First-principles data

We ran PBEsol + Boltzmann transport with a constant mean free path on Ir2Al9 (P21/c) (r2SCAN structure, axes a < b < c) (remark: the same calculation in r2SCAN missed its lab check; a component's sign depends on the scattering that is assumed) and found that its directional mean of the ordinary Hall coefficient for ω_cτ ≪ 1 at 295 K (R_H < 0 for electrons) is 3.17 ×10⁻¹⁰ m³/C. When AlB2-type LuB2 (r2SCAN structure) is calculated with LAK + Boltzmann transport with a constant relaxation time (remark: the same calculation in r2SCAN missed its lab check on Hall coefficients for a constant mean free path), the low-field Hall coefficient R_0 for H ∥ a at T = 295 K is 0.732 ×10⁻¹⁰ m³/C, the ordinary part of the weak-field Hall coefficient at 295 K for H//c (R_H < 0 if electron-like) is -0.304 ×10⁻¹⁰ m³/C and the directional mean of the ordinary Hall coefficient for ω_cτ ≪ 1 at 295 K (R_H < 0 for electrons) is 0.387 ×10⁻¹⁰ m³/C.